When the neutral Se vacancy (V_Se) in Bi3Se4 (space group R-3m, no. 166) (6c position, (x, y, z) = (0, 0, 0.29), selenium-rich environment) is calculated with r²SCAN+rVV10 (remark: ends as Bi on Se's site beside a vacancy of Bi), the unrelaxed formation energy is 2.42 eV.
We ran r²SCAN+rVV10 with HSE06 band edges on a N atom occupying a Te lattice site (N_Te) in ordered Cd0.5Zn0.5Te (space group Cm, no. 8) (under growth conditions most conducive to the defect, on the 2a site at (0.81, 0, 0.8)) and found that its formation energy with Fermi level in mid gap is 2.09 eV.
When Be vacancy in MgBeSe2 (space group I-42d) is calculated with r²SCAN with HSE06 band edges, the unpaired electrons (charge -1) is 1 and the unpaired electrons (charge -2) is 0.00.
When the random-alloy phase of MnPt0.25Rh0.75 (space group Pm-3m, no. 221) is calculated with DFT (r2SCAN), the mixing energy is 18.7 meV/atom, the interaction parameter is 0.199 eV per shared site, the net spin moment is 0.00 μB/atom, the density is 10.55 g/cm³ and the volume above Vegard's law is 0.2 %.
When Tl5Se2I(101) surface (space group I4/mcm, no. 140) (top layer a half-occupied layer of Tl, then Se) is calculated with r²SCAN+rVV10, the surface energy is 0.34 J/m².
We ran r²SCAN+rVV10 on Sr2Bi(103) surface (space group I4/mmm, no. 139) (top layer a half-occupied layer of Sr, then Sr and Bi) and found that its work function is 2.42 eV.
When SrCd2Sb2(10-12) surface (space group P-3m1, no. 164) (top layer a half-occupied layer of Sr, then Cd, from the bulk band edges) is calculated with hybrid DFT (HSE06), the electron affinity is 2.85 eV.
When a Br atom occupying a Te lattice site (Br_Te) in TiGeTe6 (space group C2/m, no. 12) (atomic position 4i: 0.35, 0, 0.98) is calculated with hybrid DFT (HSE06), the transition level above valence band (+1/0) is 0.56 eV and the transition level below conduction band (+1/0) is 0.00 eV.
We ran r²SCAN with HSE06 band edges on Mg6ZrO8 (space group Fm-3m, no. 225) (remark: The perfect crystal gains by a distortion that a defect or a carrier set off in another calculation, so it is probably unstable at 0 K, and these numbers are for the undistorted form) and found that its p type limit above valence band is 2.83 eV and its n type limit below conduction band is 1.39 eV.
When InCrF6(11-20) surface (space group R-3, no. 148) (top layer F, then F and F, from the bulk band edges) is calculated with hybrid DFT (HSE06), the electron affinity is 5.21 eV.
We ran DFT (r2SCAN) on P2Te2O9(111) surface (space group Cc, no. 9) (top layer a half-occupied layer of O, then a half-occupied layer of O and O and, on the other side, top layer a half-occupied layer of O, then a half-occupied layer of O and Te) and found that its mean surface energy is 0.59 J/m² and its mean tensile surface stress averaged over directions is 0.0 N/m.
When the vacancy–F complex (V_S–F_S) in 2H-MoS2 (space group P6_3/mmc, no. 194) is calculated with hybrid DFT (HSE06) (remark: F_S–v_S(+1) has its parts in two layers), the binding energy (positive if they attract) (Fermi level at the valence band's top) is 0.01 eV.
When a dilute Au solute in NbMn2 (space group P63/mmc) is calculated with DFT (r2SCAN) (remark: it replaces Mn), the heat of solution at saturation is 0.82 eV and the change of volume is 6.6 Å³ per solute atom.
When the (10-11) surface of La5Si3O13 (space group P63/m) (ending in half a plane of O over La, O, half a plane of O and LaSiO, from the bulk band edges) is calculated with hybrid DFT (HSE06), the electron affinity is 2.03 eV.
When Ge on Ga's site next to Sn on Ga's site in beta-Ga2O3 (space group C2/m) is calculated with DFT (r2SCAN), the lowest energy found relative to the nearest pair (charge +2, 4.47 Å apart) is -0.11 eV.
When the neutral S vacancy (V_S) in pyrite-type ZnS2 (μ_S at the S-rich limit) is calculated with DFT (r2SCAN), the formation energy is 0.83 eV.